Computed values

At the ωB97M-V//ωB97X-D3(BJ) level, the gas-phase dissociation NH2Br⁺ → NH2 + Br⁺ (remark: not checked against measurements) shows an E_diss at 0 K of 4.49 eV. At the r2SCAN+rVV10 level, perovskite BaTiO3 with 2 Ca for Ba in 8 formula units (one quasi-random cell, stress-free, space group P4mm, pseudocubic axes a ≤ b ≤ c) (remark: not checked against measurements; the perovskite cell's tilts and polarity may come from its cation order; includes local shifts around the defects) shows an average a-axis polar displacement of titanium atoms of 0.000 Å, an average Ti polar off-centering along b of 0.000 Å and a mean polar displacement Δ_Ti along c of 0.182 Å. According to ωB97M-V//ωB97X-D3(BJ), the gas-phase ligand exchange Rh(acac)(cod) + SiH2Cl2 → Rh(cod)Cl + SiH2ClOC(CH3)(CHC(CH3)(O)) (acac: acetylacetonate, cod: 1,5-cyclooctadiene) (remark: not checked against measurements; the saddle lies below the separated products) has an enthalpy of the singlet transition state relative to the separated reactants at 298 K of 47.4 kJ mol⁻¹. At the transition-state theory on rev-vdW-DF2//r2SCAN+rVV10 level, H2O adsorbed on a full inhibitor layer of CF3COOH (bound by CF3COOH + NH2* → C2O2F3* + NH3; 3.4 per nm²) on amorphous Si3N4 film surface with NH2 and NH site densities of 4.3 and 4.3 nm⁻², respectively (surface cell area 1.16 nm²) (remark: r2SCAN+rVV10 missed its lab check on layers' densities and losses; one patch of a glass that a learned potential made; the slab has a lower form) shows a molecular desorption activation energy from the local Arrhenius slope at 250 °C of 0.46 eV, a log10 of the rate coefficient for molecular desorption in s⁻¹ at 150 °C of 9.7, a log10 of the rate coefficient for molecular desorption in s⁻¹ at 250 °C of 10.8, a log10 of the rate coefficient for molecular desorption in s⁻¹ at 350 °C of 11.5 and a log10 of the rate coefficient for molecular desorption in s⁻¹ at 450 °C of 12.0. According to harmonic transition-state theory on rev-vdW-DF2, the reaction Ru(acac)2(CO)2* + H* → Ru(acac)(CO)2* + Hacac* on Ru(10-15) (Hacac: acetylacetone (enol), acac: acetylacetonate) (remark: this method missed its lab check on barriers; a lower path, on which other bonds change too, may exist; only an estimate, as no saddle converged) has a log10 of the forward rate constant in s⁻¹ at 200 °C, per site at unit coverages of 9.7, a log10 of the forward rate constant in s⁻¹ at 300 °C, per site at unit coverages of 10.6, a log10 of the forward rate constant in s⁻¹ at 400 °C, per site at unit coverages of 11.1 and a log10 of the backward rate constant in site⁻¹ s⁻¹ at 300 °C and unit coverages of -9.4. According to LAK on r2SCAN geometries, an O atom (neighbours Ga at 1.89 Å (which has 4 O), Ga at 1.92 Å (3 O), Ga at 1.98 Å (5 O); 2.08 Å from the defect) at an O vacancy holding one H (charge -1; as H on metal; the missing O was bonded to 3 Ga; nearest metals Ga at 1.4 Å, Zn at 2.0 Å, Ga at 2.3 Å, Zn at 3.0 Å and Ga at 3.2 Å) in amorphous multicomponent oxide with In, Ga and Zn cations in a mole ratio of 1:2:1 (remark: such values missed their lab check; a learned potential made the glass; metals trap two of the electrons, and in HSE06 such forms are almost never as stable as charge +1) has a C_Q (e²qQ/h) of ¹⁷O of 5.08 MHz and a quadrupolar asymmetry parameter ηQ of 0.55. At the r²SCAN level, O at the Cu(111)/3C-SiC(111) coincidence interface with Si-terminated SiC (area per solute 0.72 nm², supercell with 13:9 surface cells, rotation angle 13.9°, in-plane strains in SiC of -1.4% and -1.4%) (remark: this method missed its lab check; an idealized interface, with no sites tried inside the SiC; the conductor would break within itself first) shows a change in Griffith work of interfacial separation per solute atom (Rice-Wang, negative if embrittling), solute on the copper fracture surface of 0.81 eV and a segregation-induced change in ideal work of fracture per unit area, solute ending up on the Cu fracture surface of 0.18 J/m². According to optB88-vdW//rev-vdW-DF2, the reaction Rh(MeCp)(chd)* + H* → Rh(chd)* + MeCpH* on Rh(111) (MeCpH: 1-methylcyclopentadiene, chd: 1,3-cyclohexadiene) (remark: this method puts whole depositions too far uphill) has a surface reaction energy ΔE, each adsorbate in its own cell of -1.62 eV. At the HSE level, an interstitial carbon atom (C(i)) in alpha-Al2O3 (charge +1, spin 1/2, about C1 symmetry, nucleus: C with 2 O at 1.37 to 1.45 Å and 1 Al at 1.86 Å, part of the defect and with the most spin) (remark: this charge is never the stable one) shows a principal ¹³C hyperfine coupling constant of smallest magnitude of 63.1 MHz, a middle principal component of the carbon-13 HFC tensor (ordered by magnitude) of 68.9 MHz, a ¹³C hyperfine principal value Azz (largest in magnitude) of 328 MHz and a core spin-polarisation contribution to the ¹³C Fermi contact term of -97.8 MHz. At the PBE0-D3(BJ)//ωB97X-D3(BJ) level, the gas-phase dissociative electron attachment e⁻ + SiMe3(iBu) → SiMe2(iBu) + CH3⁻ (remark: not checked against measurements) shows a 0 K thermochemical limit for the reaction of 3.82 eV. According to scalar-relativistic r2SCAN, a single gas-phase pair of neutral Ru atoms (lowest-energy electronic state found) has a ΔE from the lowest to the next-lowest electronic configuration found at R = 1.4 Å of 0.40 eV, a ΔE from the lowest to the next-lowest electronic configuration found at R = 1.5 Å of 0.59 eV, a ΔE from the lowest to the next-lowest electronic configuration found at R = 1.6 Å of 0.67 eV, a ΔE from the lowest to the next-lowest electronic configuration found at R = 1.8 Å of 0.15 eV and a ΔE from the lowest to the next-lowest electronic configuration found at R = 2 Å of 0.33 eV. At the scalar-relativistic CCSD(T) level, a pair of neutral O and Fe atoms in vacuum (lowest-lying state found, central collision (b = 0), energy in the centre-of-mass frame) (remark: not checked against measurements) shows a closest-approach distance at 1000 eV of 0.3757 Å and a closest-approach distance at 3000 eV of 0.2335 Å. At the r2SCAN + T-matrix and Boltzmann transport level, arsenic incorporated on the tin sublattice (As(Sn)) in rutile SnO2 (charge state +1, free-carrier scattering neglected, defect concentration 1 × 10²⁰ cm⁻³, directionally averaged) (remark: this method missed its lab check on dopants that give free carriers; the defect's scattering is probably a little low) shows a phononic thermal conductivity kph at 200 K of 63.3 W m-1 K-1, a phononic thermal conductivity kph at 400 K of 29.5 W m-1 K-1 and a phononic thermal conductivity kph at 600 K of 19.2 W m-1 K-1. At the r²SCAN level, a freestanding 1.07-nm-thick (100)-oriented thin film of Cu in Fm-3m, No. 225 (slab of 6 atomic layers, ordered O adlayer (7.8 atoms/nm²) on the top surface) shows a density of states at the Fermi energy per conductor atom of 0.300 states/(eV atom). At the B3LYP-D4/C-PCM level, the second intermediate in the aqueous cleavage of the Si-Si bond of SiH2(SiH3)-SiH3 (a cluster model of silicon) by water (helped by ethylenediamine) (3 further explicit waters, etchant at 1 mol/L, associative path; at this point: with the bond broken and a new group on the center) shows a length of the Si–Si bond to the leaving group of 6.294 Å, a Si-O bond length (entering group) of 1.656 Å and an entering group–reaction centre–leaving group bond angle of 12 °. At the r2SCAN+rVV10 level, wurtzite Zn0.67Mg0.33O with Ce on 4.17% of the cation sites and compensating vacancies on 4.17% of the cation sites (stress-free, one quasi-random Zn28Mg16Ce2O48 cell, single domain) (remark: not checked against measurements) shows an e33 piezoelectric coefficient of 1.38 C/m², an e31 piezoelectric coefficient of -0.43 C/m², an e15 piezoelectric coefficient of -0.39 C/m² and a thin-film piezoelectric stress constant e31,f (clamped) of -1.41 C/m². According to rev-vdW-DF2, Mo(CO)(NO)/Mo(321) (remark: some starts fell apart, so it may be short-lived) has a nearest-neighbour distance from adsorbate Mo to surface Mo of 2.52 Å, a nearest surface Mo distance from adsorbate C of 2.22 Å, a nearest surface Mo distance from adsorbate O of 1.99 Å, a nearest surface Mo distance from adsorbate N of 2.05 Å, a molybdenum–carbon bond length in the adsorbate of 2.04 Å and a carbon–oxygen bond length in the adsorbate of 1.34 Å. At the harmonic transition-state theory on RPBE//rev-vdW-DF2 level, acac loss from adsorbed SiIOC(CH3)(CHC(CH3)(O)), giving acac* + SiI*, on Co/Si-terminated CoSi(100) (acac: acetylacetonate) (remark: close to its periodic image, so may depend on the cell's size; the saddle has no imaginary mode on a rigid slab; the barrier may be too low, as DFT didn't follow the whole path) shows a decadic logarithm of the forward rate coefficient in s⁻¹ at 200 °C of 4.9, a decadic logarithm of the forward rate coefficient in s⁻¹ at 300 °C of 6.4 and a decadic logarithm of the forward rate coefficient in s⁻¹ at 400 °C of 7.4. At the r2SCAN+rVV10 level, the reaction MoCl4* + H2 → MoHCl3* + HCl on hydroxylated monoclinic ZrO2(-111), with 4.5 bridging OH per nm², carrying the product of MoCl5 → MoCl4* + Cl* (surface cell area 1.33 nm²) (remark: not checked against measurements; an unconfirmed saddle; the precursor's own reaction is doubtful; the reference surface relaxed to a lower form) shows an activation barrier from the adsorbed state of 1.45 eV and a transition-state energy referenced to the reactants at infinite separation of 1.33 eV. At the ωB97M-V/C-PCM//B3LYP-D4 level, the aqueous cleavage of the Si-B bond of SiH2(OH)-BH3⁻ (a cluster model of boron-doped silicon) by F⁻ (3 further explicit waters, etchant at 1 mol/L, direct path with no adduct) (remark: this method missed its lab check; continuum solvation is poor at so high a charge) shows a reactant-complex free energy at 25 °C, referenced to the free reactants of 26.8 kJ mol⁻¹, a Gibbs energy at 25 °C of the hydrogen-transfer transition state TS1 with respect to the infinitely separated reactants of 159.3 kJ mol⁻¹, an intermediate Gibbs free energy w.r.t. reactants at infinite separation (unbroken bond, 25 °C) of 76.7 kJ mol⁻¹, a Gibbs energy of the second transition state relative to the separated reactants (Si-F forms and Si-B breaks, 25 °C) of 89.9 kJ/mol and a Gibbs energy ΔG of the post-reactive complex relative to the reactants at infinite separation (25 °C) of -59.4 kJ mol⁻¹. According to RPBE//rev-vdW-DF2, SiI2OCH3* on Si-terminated NbSi2(10-12) (remark: the same calculation in rev-vdW-DF2 missed its lab check; some starts fell apart, so it may be short-lived) has a formation energy against CH4(g), H2O(g), SiH4(g), HI(g) and H2(g) of -0.90 eV. At the TASK level, CaPd5 in P6/mmm, No. 191 (remark: not checked against measurements) shows a ballistic conductance per unit area across the (0001) plane of 0.885 ×10¹⁵ S/m², a ballistic conductance per unit area across the (10-10) plane of 0.595 ×10¹⁵ S/m², a ballistic conductance per unit area across the (11-20) plane of 0.610 ×10¹⁵ S/m², a ballistic conductance per unit area across the (10-11) plane of 0.848 ×10¹⁵ S/m² and an average Sharvin conductance per unit area over all plane orientations of 0.763 ×10¹⁵ S/m². At the r2SCAN with HSE06 band edges level, ruthenium incorporated on the yttrium sublattice (Ru(Y)) in YAG (Y3Al5O12) in Ia-3d, No. 230 shows a zero-phonon transition energy for electron capture by the q = +1 defect of 3.72 eV, a lattice relaxation energy for electron capture by the +1 charge state of 1.24 eV, a mean phonon energy ħω for electron capture at q = +1 of 63 meV, a lower bound on the HR factor for electron capture at charge +1 of 19.7, a classical energy barrier to non-radiative electron capture by the defect in charge state +1 of 1.24 eV and a PL FWHM (300 K, electron capture, initial charge +1) of 0.72 eV. According to DD-r2SCAN, Pt on Hf's site in HfZrO4 in Pc (an ordered alloy, in its lowest form at each charge) (remark: not checked against measurements) has a relaxation volume of the defect with charge +1, electron chemical potential at the VBM of 2.5 Å3 and a relaxation volume in charge state +1 with the Fermi level at the conduction band minimum of 4.7 Å3. According to PBE0-D3(BJ)//ωB97X-D3(BJ), the gas-phase dissociative ionization e⁻ + CF3OCHF2 → CF3O⁺ (much stretched) + CHF2 + 2 e⁻ (parent molecule: difluoromethyl trifluoromethyl ether) (remark: DFT may falsely share the charge between the ion's pieces) has a 0 K thermochemical limit for the reaction of 17.05 eV. At the RPBE level, Ni grown pseudomorphically on Rh(110) (remark: the same calculation in r2SCAN+rVV10 missed its lab check on wetting; two layers have merged into one denser, buckled layer) shows a formation energy per atom of monolayer 3 relative to the unstrained bulk metal of 0.06 eV. At the r2SCAN+rVV10 level, the band of the O-H stretch of hydrogen-bonded OH bonded to Ge (one mode per cell) at the reacting site after the step O-H* + Hf(NEtMe)4 → O-Hf(NEtMe)3* + HNEtMe on Ge(100)-(2×1), with one OH and one H on each dimer, and every OH on the same side of the row (1.3 nm² cell) (remark: not checked against measurements; this method's intensities are noisy on Si and Ge, and weak ones by twofold or more; the product may have lower forms) shows an infrared intensity I⊥ (per cell, field perpendicular to the surface plane) of 320 km/mol. According to B3LYP-D4/C-PCM with 12 explicit outer waters, the aqueous [Cu(C2H3O2)2(H2O)3] complex (square pyramidal, doublet, ligand bound by 2 carboxyl O; ligand, in any protonation state: acetate) has a Cu–O(ligand carboxyl) bond distance (mean) of 2.018 Å, a mean Cu–O(water) bond distance of 2.085 Å, a number of hydrogen bonds donated to outer-sphere water molecules of 4 and a number of H-bonds accepted from outer-shell waters of 6. At the RPBE level, the Σ51 (117)[1-10] symmetric tilt grain boundary in CsCl-type RhAl (remark: not checked against measurements) shows an excess energy of the grain boundary per unit area of 1.124 J/m². According to transition-state theory on rev-vdW-DF2//r2SCAN+rVV10, the reaction MoO2Cl2 → MoO2Cl* + Cl* at a full inhibitor layer of (dimethylamino)trimethylsilane (bound by SiMe3(NMe2) → SiC3H9* + C2H6N*; 0.8 per nm²) on pristine amorphous HfO2 (1.19 nm² supercell, gas pressure 10 Pa) (remark: not checked against measurements; one patch of a glass that a learned potential made; the product can fall back, so it assumes a further step that takes 1 s; with estimated vibrations) has a base-10 logarithm of the per-site net rate in s⁻¹ at 250 °C, assuming no competing reactions of -3.4, a base-10 logarithm of the per-site net rate in s⁻¹ at 400 °C, assuming no competing reactions of -5.6 and a base-10 logarithm of the per-site net rate in s⁻¹ at 550 °C, assuming no competing reactions of -6.9. According to HSE06 (relaxed in HSE06), fluorine incorporated in place of oxygen in an amorphous oxide of In, Ga and Zn in the atomic ratio 2:1:1 (host O site (original neighbors: Ga 1.84 Å, Zn 1.86 Å, In 2.14 Å), Fermi level: CBM, references: 1/2 F2, 1/2 O2) (remark: a learned potential made the glass; not checked against measurements; one site in one model; includes a lasting rearrangement of the glass) has a defect formation energy, q = +1 of -1.25 eV and a defect formation energy, q = -1 of 0.48 eV. At the ωB97M-V/SMD//B3LYP-D4 level, TS2 for cleavage of the Si–N bond of the SiCN model cluster Si(NH2)3-N(CH3)SiH3 by H3PO4 in water (3 further explicit waters, etchant at 1 mol/L, associative path; at this point: 2 H transfers) shows a Wiberg bond order between the central Si and the leaving N of 0.61, an IAO charge on the central Si atom of 1.72 e and a q_IAO(leaving N) of -0.93 e.